Simulation summary

## Rb2PdH4 (P42/mnm), (100) surface, 11.6 Å film
r²SCAN results
valence band maximum below the vacuum level: 4.5 eV